formula & case & functional & remark & Ga 2p3/2 XPS binding energy referred to the vacuum level of the surface before adsorption and calibrated to a single measured peak [eV] \\
\hline
amorphous InGaZnO4 with 6.9 OH per nm² & surface Ga atom (bonded to 4 O, and to O of the adsorbate; 2.6 Å below the adsorbate-free surface's top heavy atom) beside intact adsorbed H2O, coverage 0.86 per nm² & r2SCAN ΔSCF on r2SCAN+rVV10 geometries & its lab check passed, but had no case like this; one small patch, and a learned potential made the glass; the surface is metastable, as it has a lower form; its calibration, in a metal, may not carry over & 1122.23 \\